DFT results

Within hybrid DFT (HSE06), near-interface N_O in an a-HfO₂/a-InGaZn₄O₇ stack (distance to interface 2 = 5.5 Å, in a-HfO₂, Hf coordination number 4) (remark: one site in one model; one charge is only metastable; includes a wider rearrangement of the stack; not converged with the cell's size; this method missed its lab check) is found to have an Et − Ev (+4/+3), a-InGaZn₄O₇ of 2.59 eV, a CTL (+4/+3) depth below the a-InGaZn₄O₇ CBM of -0.12 eV, an Et − Ev (+4/+3), a-HfO₂ of 2.45 eV, a CTL (+4/+3) depth below the a-HfO₂ CBM of 3.10 eV, an Et − Ev (+2/+1), a-InGaZn₄O₇ of 2.51 eV and a CTL (+2/+1) depth below the a-InGaZn₄O₇ CBM of -0.04 eV.

oxygen interstitial near the heterointerface of an amorphous Al₂O₃ film on amorphous InGaZn₄O₇ (in a-InGaZn₄O₇, 6.7 Å from interface 1, bonded to 2 O when q = +2 and to 1 Ga + 1 In + 2 Zn when q = -2) was studied in HISS (remark: one site in one model; a metastable level in HSE06; the glass itself may hold the carrier; the same calculation in HSE06 missed its lab check), where its Et − Ev (0/-1), a-InGaZn₄O₇ equals 2.57 eV.